Simulation summary

1. Zn<sub>3</sub>MgS<sub>2</sub>Se<sub>2</sub> [R3m, #160], +1% strain along the [0001] axis, no transverse cell relaxation: GW (G₀W₀@r2SCAN) theoretical band gap 2.9 eV
2. SrO2 [Immm], at 2.5 GPa: vdW-DF3-opt2 theoretical band gap 2.0 eV
3. GaIn<sub>3</sub>P<sub>3</sub>As [Amm2, #38], +2% biaxial strain parallel to (001): r2SCAN meta-GGA lowest optical phonon at the zone centre (negative if imaginary) 54.36 cm⁻¹
4. LiTlSSe [Cc]: TASK hole mass (harmonic mean over directions) 0.586 m_e
5. Al<sub>6</sub>ZnMg<sub>2</sub> [C2/m, #12]: PET-MAD-S 1.6 (machine-learned potential) lowest optical phonon at the zone centre (negative if imaginary) 82.89 cm⁻¹
6. AlPt<sub>5</sub>Hf [P4/mmm, #123]: HSE12s theoretical band gap 0.0 eV
7. BaMg2Cu2 [I4/mmm]: HSE06 hybrid DFT (remark: without LO-TO splitting) highest zone-center phonon frequency 222 cm-1
8. In<sub>2</sub>SrBaO<sub>6</sub> [Fm-3m, #225]: HSE06 hybrid DFT formation energy -1.6 eV/atom
9. Al<sub>4</sub>Se<sub>3</sub>S<sub>3</sub> [Cm, #8], [001] axis strained uniaxially by +1%: HSE06+D3(BJ) (remark: without LO-TO splitting) highest zone-center phonon frequency 525 cm-1
10. Ta2Ti3N5 [P-6m2], on the lattice of Ta2W3N5: r2SCAN+D3(BJ)-ATM theoretical band gap 0.0 eV
11. PbGe<sub>2</sub>Br<sub>6</sub> [C2/m, #12]: EV93 mean electron effective mass 0.48 m_e
12. TlRb<sub>2</sub>PO<sub>4</sub> [Imm2, #44]: DFT-LDA volume 18 Å³/atom
13. OsMnSi<sub>4</sub> [P4/mmm, #123]: HSE06 hybrid DFT elastic constant C33 489.0 GPa, elastic constant C44 129.0 GPa, Poisson's ratio (Hill average) 0.215, longitudinal speed of sound in a polycrystal 7.396 km/s, transverse speed of sound in a polycrystal 4.456 km/s, elastic Debye temperature 615.5 K
14. tetragonal ordered K0.5Rb0.5Au [No. 123]: DFT (PBEsol) lowest optical phonon at the zone centre (negative if imaginary) 30.15 cm⁻¹
15. Zn<sub>3</sub>SeTe<sub>2</sub> [Imm2, #44]: Stillinger-Weber (force field) shear modulus (Hill average) 28.25 GPa, Young's modulus (Hill average) 74.57 GPa, Poisson's ratio (Hill average) 0.320, longitudinal speed of sound in a polycrystal 4.385 km/s, transverse speed of sound in a polycrystal 2.256 km/s, elastic Debye temperature 252.5 K
16. MgSc3Pd2 [P4/mmm]: DFT (PBEsol) density of states within about 0.2 eV of the Fermi level 0.840 states/eV per atom, shear modulus (Hill average) 37.52 GPa, Young's modulus (Hill average) 97.37 GPa, elastic constant C11 143.4 GPa, elastic constant C12 76.22 GPa, elastic constant C13 59.27 GPa
17. Ti2CuAl5 [P4/mmm]: DFT-LDA density of states within about 0.2 eV of the Fermi level 0.951 states/eV per atom
18. La<sub>2</sub>Sr<sub>2</sub>O<sub>2</sub>S<sub>3</sub> [C2/m, #12]: r2SCAN meta-GGA formation energy -2.9 eV/atom
19. ZnSiPAs [I2<sub>1</sub>2<sub>1</sub>2<sub>1</sub>, #24]: r2SCAN meta-GGA volume 20 Å³/atom
20. In<sub>4</sub>P<sub>3</sub>Sb [R3m, #160]: DFT (PBEsol) bulk modulus 58 GPa
21. AlCuPdRh [F-43m, #216]: WC volume 13 Å³/atom
22. Ni<sub>2</sub>Cr [Cmcm, #63]: r2SCAN+rVV10 density of states within about 0.2 eV of the Fermi level 0.739 states/eV per atom
23. GaCdPdBa [R3m, #160], [0001] axis strained uniaxially by +1%: vdW-DF3-opt2 density of states within about 0.2 eV of the Fermi level 0.647 states/eV per atom, mean Fermi velocity 4.620 10⁵ m/s
24. CdN<sub>6</sub> [C2, #5]: HSE06 hybrid DFT lowest optical phonon at the zone centre (negative if imaginary) 57.22 cm⁻¹
25. InZn<sub>3</sub>AgSe<sub>5</sub> [P1, #1]: r2SCAN meta-GGA volume 25 Å³/atom
26. YBO<sub>2</sub>S [Cmc2<sub>1</sub>, #36]: DFT (PBEsol) formation energy -2.6 eV/atom
27. A15 IrV<sub>3</sub> [Pm-3n, #223], [001] axis strained uniaxially by +3%: r2SCAN meta-GGA density of states within about 0.2 eV of the Fermi level 0.539 states/eV per atom, energy relative to the unstrained cell 15.17 meV/atom, uniaxial stress, positive in tension 11.71 GPa
28. CClF<sub>3</sub> [Cmc2<sub>1</sub>, #36], under an applied pressure of 6 GPa: BLYP+D3(BJ) volume 12 Å³/atom
29. Ga5B3As8 [R3m]: r2SCAN meta-GGA (remark: without LO-TO splitting) highest zone-center phonon frequency 644 cm-1
30. W<sub>4</sub>La<sub>2</sub>SiGe<sub>3</sub>C<sub>2</sub> [I4mm, #107], [110] axis strained uniaxially by +1.6%: r2SCAN meta-GGA volume 17 Å³/atom
31. Mg<sub>4</sub>GeSe<sub>3</sub>S<sub>2</sub> [Cm, #8]: DFT (PBEsol) (remark: doubtful) static dielectric constant 53
32. In2GaAlAs3P [Cm]: DFT (PBEsol) formation energy -0.3 eV/atom